DFT results

1. C2H7ClN4O5 [P21/c], at 6 GPa: DD-RSH-CAM computed bandgap 8.85 eV
2. Ta4Mo2C3 [P3m1]: HSE06 cell volume per atom 13.2 A^3/atom